Calculated properties

compound & case & method & remark & Si-29 contact hyperfine constant [MHz] & ²⁹Si anisotropic hyperfine parameter b (with A∥ = a + 2b) [MHz] \\
\hline
Si & Y$_\text{Si}$, charge 0, spin 1/2, about C1 symmetry, nucleus: Si with 3 Si at 2.30 to 2.34 Å and 1 Y at 2.70 Å, 5.12 Å from the atom with the most spin & DD-PBE0 on HSE06 geometries & sensitive to the k-mesh; the isotropic part lacks core polarization & -20.5 & -12.3 \\